Calculated properties

When PdNiO2 (R-3m) is calculated with HSE (remark: doubtful: the run may have ended in a false, metastable or unconverged electronic or spin state), the density of states within about 0.2 eV of the Fermi energy is 0.454 states/eV per atom and the mean Fermi speed is 3.685 10⁵ m/s.
We ran r²SCAN on RuCuAl₂ (Cmmm, #65) and found that its density of states within about 0.2 eV of the Fermi energy is 0.355 states/eV per atom.
When 1T-SiTe₂ (P-3m1, #164) is calculated with M06-SX (remark: doubtful), the density of states within about 0.2 eV of the Fermi energy is 0.263 states/eV per atom.
When Co2PtNiAl2 (P4mm) is calculated with HSEsol (remark: doubtful: the cell isn't fully relaxed), the density of states within about 0.2 eV of the Fermi energy is 0.166 states/eV per atom, the spin polarization near the Fermi level is 0.05 % and the largest atomic spin magnetic moment is 1.778 Bohr magnetons.
We ran DFT-LDA on gray As (R-3m) (-3% uniaxial strain along [11-20]) and found that its density of states within about 0.2 eV of the Fermi energy is 0.084 states/eV per atom, its ΔE vs. the undeformed cell is 6.535 meV/atom and its uniaxial stress (+ tensile, − compressive) is -3.148 GPa.
We ran r2SCAN+SOC on SrCu₂Si (P6₃/mmc, #194) (on the lattice of CaCu2Si) and found that its density of states within about 0.2 eV of the Fermi energy is 0.303 states/eV per atom.
We ran r²SCAN on LiIr2 (Fd-3m) and found that its density of states within about 0.2 eV of the Fermi energy is 1.439 states/eV per atom.
When Na₂BaPtO₄ (I-4m2, #119) is calculated with GGA-PBEsol, the density of states within about 0.2 eV of the Fermi energy is 1.252 states/eV per atom, the shear modulus (VRH average) is 32.26 GPa, the VRH Young's modulus is 83.28 GPa, the C11 is 147.5 GPa, the C12 is 63.68 GPa and the C13 is 32.40 GPa.
We ran DFT-LDA on HfMnAu4 (P4/mmm) and found that its density of states within about 0.2 eV of the Fermi energy is 0.428 states/eV per atom, its spin polarization near the Fermi level is 18.49 % and its largest atomic spin magnetic moment is 3.769 Bohr magnetons.
When Au2In2PdSb (R3m) is calculated with HSE03, the density of states within about 0.2 eV of the Fermi energy is 0.374 states/eV per atom.
When HfTa₃Nb₄ (P4/mmm, #123) is calculated with GGA-PBEsol, the density of states within about 0.2 eV of the Fermi energy is 1.556 states/eV per atom, the shear modulus (VRH average) is 43.29 GPa, the VRH Young's modulus is 120.1 GPa, the C11 is 234.1 GPa, the C12 is 153.2 GPa and the C13 is 145.8 GPa.
When 2H-TaS₂ (P6₃/mmc, #194) (-1.5% uniaxial strain along [1-100]) is calculated with HSE06+D3(BJ), the density of states within about 0.2 eV of the Fermi energy is 0.585 states/eV per atom, the ΔE vs. the undeformed cell is 2.555 meV/atom and the uniaxial stress (+ tensile, − compressive) is -3.039 GPa.